When the gas-phase dissociative electron attachment e⁻ + Sb(CF3)2 → Sb(CF3)⁻ + CF3 is calculated with CCSD(T)//ωB97X-D3(BJ) (remark: not checked against measurements), the thermochemical threshold Eth(0 K) is 0.30 eV.
We ran r²SCAN-D4//ωB97X-D3(BJ) on the gas-phase ion-pair formation e⁻ + Ti(OMe)4(SMe2) → Ti(OMe)3(SMe2)⁺ + OCH3⁻ + e⁻ (remark: not checked against measurements) and found that its thermochemical threshold Eth(0 K) is 7.31 eV.
We ran ωB97M-V//ωB97X-D3(BJ) on the gas-phase dissociative ionization e⁻ + Y(NH2)(OEt)2 → Y(OEt)2⁺ + NH2 + 2 e⁻ (remark: not checked against measurements) and found that its thermochemical threshold Eth(0 K) is 9.44 eV.
We ran PBE0-D3(BJ)//ωB97X-D3(BJ) on the gas-phase dissociative electron attachment e⁻ + Cr(CO)4(PF3) → Cr(CO)4⁻ + PF3 (remark: not checked against measurements) and found that its thermochemical threshold Eth(0 K) is -0.18 eV.
We ran CCSD(T)//ωB97X-D3(BJ) on the gas-phase dissociative ionization e⁻ + WO2H(OiPr) → W(O)H(OiPr)⁺ + O + 2 e⁻ (remark: not checked against measurements; some of this molecule's thresholds have a large triples correction) and found that its thermochemical threshold Eth(0 K) is 15.03 eV.
We ran r²SCAN-D4//ωB97X-D3(BJ) on the gas-phase dissociative ionization e⁻ + NbO(OH)(OiPr)2 → NbO(OH)(OiPr)⁺ + OiPr + 2 e⁻ (remark: not checked against measurements) and found that its thermochemical threshold Eth(0 K) is 11.72 eV.
We ran ωB97M-V//ωB97X-D3(BJ) on the gas-phase dissociative ionization e⁻ + Zr(NMe2)3(OSiH3) → Zr(NMe2)3 + SiH3O⁺ (rearranged) + 2 e⁻ (remark: not checked against measurements) and found that its thermochemical threshold Eth(0 K) is 12.01 eV.
When the formation of the H2O⁺/SnCl4⁻ ion pair in electron collisions with free SnCl4(OH2) molecules is calculated with CCSD(T)//ωB97X-D3(BJ) (remark: not checked against measurements), the thermochemical threshold Eth(0 K) is 10.44 eV.
When the gas-phase dissociative ionization e⁻ + LaCl3(thf) → LaCl2(thf)⁺ + Cl + 2 e⁻ (thf: tetrahydrofuran) is calculated with ωB97M-V//ωB97X-D3(BJ) (remark: not checked against measurements), the thermochemical threshold Eth(0 K) is 10.51 eV.
We ran B2GP-PLYP-D3(BJ)//ωB97X-D3(BJ) on the gas-phase dissociative ionization e⁻ + La(OEt)3 → La(OEt)2 + OEt⁺ (rearranged) + 2 e⁻ (remark: not checked against measurements) and found that its thermochemical threshold Eth(0 K) is 10.88 eV.
We ran PBE0-D3(BJ)//ωB97X-D3(BJ) on the gas-phase dissociative ionization e⁻ + P(NH2)(OtBu)2 → P(OtBu)2 + NH2⁺ + 2 e⁻ (remark: not checked against measurements) and found that its thermochemical threshold Eth(0 K) is 14.56 eV.
We ran CCSD(T)//ωB97X-D3(BJ) on the gas-phase dissociative electron attachment e⁻ + GaCl2(NEtMe) → GaCl(NEtMe) + Cl⁻ (remark: not checked against measurements) and found that its thermochemical threshold Eth(0 K) is 0.86 eV.
We ran r²SCAN-D4//ωB97X-D3(BJ) on the gas-phase dissociative electron attachment e⁻ + PMe2(OiPr) → PMe2 + OiPr⁻ (remark: not checked against measurements) and found that its thermochemical threshold Eth(0 K) is 1.70 eV.
When the gas-phase dissociative ionization e⁻ + ScPhCl2 → ScPhCl⁺ + Cl + 2 e⁻ is calculated with r²SCAN-D4//ωB97X-D3(BJ) (remark: not checked against measurements), the thermochemical threshold Eth(0 K) is 11.32 eV.
When the gas-phase ion-pair formation e⁻ + CoH(iPr-amd) → CoH⁻ + iPr-amd⁺ (rearranged) + e⁻ (iPr-amd: N,N'-diisopropylacetamidinato) is calculated with PBE0-D3(BJ)//ωB97X-D3(BJ) (remark: not checked against measurements; a ground state's spin is unsure), the thermochemical threshold Eth(0 K) is 8.50 eV.
We ran CCSD(T)//ωB97X-D3(BJ) on the gas-phase dissociative ionization e⁻ + BPhCl2 → BCl2⁺ + Ph + 2 e⁻ (remark: not checked against measurements) and found that its thermochemical threshold Eth(0 K) is 12.47 eV.
When the gas-phase dissociative electron attachment e⁻ + WCl5(OSiMe3) → WCl5⁻ + OSiMe3 is calculated with ωB97M-V//ωB97X-D3(BJ) (remark: not checked against measurements; far from the other functionals), the thermochemical threshold Eth(0 K) is -0.22 eV.
We ran r²SCAN-D4//ωB97X-D3(BJ) on the gas-phase EI fragmentation pathway GaCl2(NiPr2) + e⁻ → [GaCl2]⁺ + NiPr2 + 2e⁻ (remark: not checked against measurements) and found that its thermochemical threshold Eth(0 K) is 11.15 eV.
When the gas-phase dissociative electron attachment e⁻ + BMe3(OMe2) → BMe2(OMe2) + CH3⁻ is calculated with CCSD(T)//ωB97X-D3(BJ) (remark: not checked against measurements), the thermochemical threshold Eth(0 K) is 4.16 eV.
When H-atom loss on electron ionization of gaseous SbH2(NiPr2) (products: SbH(NiPr2)⁺ + H + 2 e⁻) is calculated with ωB97M-V//ωB97X-D3(BJ) (remark: not checked against measurements), the thermochemical threshold Eth(0 K) is 9.11 eV.
We ran r²SCAN-D4//ωB97X-D3(BJ) on the gas-phase dissociative electron attachment e⁻ + Hf(NHtBu)(OMe)3 → Hf(OMe)3 + NHtBu⁻ (remark: not checked against measurements) and found that its thermochemical threshold Eth(0 K) is 3.43 eV.
When the gas-phase dissociative electron attachment e⁻ + MgCp2(NH3) → MgCp(NH3)⁻ (as loosely held pieces) + Cp is calculated with B2GP-PLYP-D3(BJ)//ωB97X-D3(BJ) (remark: not checked against measurements), the thermochemical threshold Eth(0 K) is 2.67 eV.
When the gas-phase dissociative electron attachment e⁻ + YCl2(OSiMe3) → YCl2⁻ + OSiMe3 is calculated with B2GP-PLYP-D3(BJ)//ωB97X-D3(BJ) (remark: not checked against measurements), the thermochemical threshold Eth(0 K) is 4.34 eV.
When Cl-atom loss on electron ionization of gaseous WCl5(NH2) (products: WCl4(NH2)⁺ + Cl + 2 e⁻) is calculated with CCSD(T)//ωB97X-D3(BJ) (remark: not checked against measurements; some of this molecule's thresholds have a large triples correction), the thermochemical threshold Eth(0 K) is 10.26 eV.
When the gas-phase ion-pair formation e⁻ + Co(CO)2(NO)(NMe3) → Co(CO)2(NO)⁻ + NMe3⁺ + e⁻ is calculated with B2GP-PLYP-D3(BJ)//ωB97X-D3(BJ) (remark: not checked against measurements), the thermochemical threshold Eth(0 K) is 7.28 eV.
We ran B2GP-PLYP-D3(BJ)//ωB97X-D3(BJ) on the gas-phase ion-pair formation e⁻ + PtHMe(cod) → PtHMe⁻ + cod⁺ + e⁻ (cod: 1,5-cyclooctadiene) (remark: not checked against measurements) and found that its thermochemical threshold Eth(0 K) is 10.49 eV.
When the gas-phase dissociative ionization e⁻ + GaCl2(iPr-amd) → GaCl(iPr-amd) + Cl⁺ + 2 e⁻ (iPr-amd: N,N'-diisopropylacetamidinato) is calculated with r²SCAN-D4//ωB97X-D3(BJ) (remark: not checked against measurements), the thermochemical threshold Eth(0 K) is 17.52 eV.
We ran B2GP-PLYP-D3(BJ)//ωB97X-D3(BJ) on the gas-phase dissociative ionization e⁻ + PtHMe(cod) → PtHMe + cod⁺ + 2 e⁻ (cod: 1,5-cyclooctadiene) (remark: not checked against measurements) and found that its thermochemical threshold Eth(0 K) is 11.30 eV.
We ran r²SCAN-D4//ωB97X-D3(BJ) on the gas-phase dissociative electron attachment e⁻ + TeMe(OtBu) → TeMe + OtBu⁻ (remark: not checked against measurements) and found that its thermochemical threshold Eth(0 K) is 0.32 eV.
When the gas-phase dissociative electron attachment e⁻ + BMe2(CH2Ph) → BMe2 + CH2Ph⁻ is calculated with CCSD(T)//ωB97X-D3(BJ) (remark: not checked against measurements), the thermochemical threshold Eth(0 K) is 3.03 eV.
We ran ωB97M-V//ωB97X-D3(BJ) on the gas-phase dissociative electron attachment e⁻ + NiCl2(tmeda) → NiCl2⁻ + tmeda (tmeda: tetramethylethylenediamine) (remark: not checked against measurements) and found that its thermochemical threshold Eth(0 K) is -0.56 eV.
When the gas-phase dissociative ionization e⁻ + SeCl(NHtBu) → SeCl⁺ + NHtBu + 2 e⁻ is calculated with r²SCAN-D4//ωB97X-D3(BJ) (remark: not checked against measurements), the thermochemical threshold Eth(0 K) is 11.66 eV.